DFT results

PET-MAD-S 1.6 (machine-learned potential) run on monoclinic Sr5LaN4 (C2/m, #12) finished: lowest optical phonon at the zone centre (negative if imaginary) = 43.85 cm⁻¹
DFT-PBEsol run on orthorhombic Co4AgCu (Amm2, #38) finished: lowest optical phonon at the zone centre (negative if imaginary) = 118.8 cm⁻¹
DFT-PBEsol run on tetragonal UCoSb2 (P4/nmm, #129) (remark: not the ground state) finished: lowest optical phonon at the zone centre (negative if imaginary) = 36.95 cm⁻¹
MACE-MPA-0+D3(BJ) (machine-learned potential) run on orthorhombic GaAlTe3 (Cmc2_1, #36) finished: lowest optical phonon at the zone centre (negative if imaginary) = 36.15 cm⁻¹
DFT-PBEsol run on Sc6O (P-31m) finished: lowest optical phonon at the zone centre (negative if imaginary) = 153.0 cm⁻¹
PET-MAD-S 1.6 (machine-learned potential) run on monoclinic In2AlB2N5 (Cm, #8) finished: lowest optical phonon at the zone centre (negative if imaginary) = 72.74 cm⁻¹
MACE-MPA-0 (machine-learned potential) run on rhombohedral Cd3MgS2Se2 (R-3m, #166) finished: lowest optical phonon at the zone centre (negative if imaginary) = 49.76 cm⁻¹
DFT-PBEsol run on tetragonal Sc2FeIn4Sn2 (I4/mmm, #139) finished: lowest optical phonon at the zone centre (negative if imaginary) = 43.76 cm⁻¹